Calculated properties

r²SCAN predicts that strontiofluorite (SrF2) (under 4 GPa) has a computed smallest direct gap of 7.927 eV.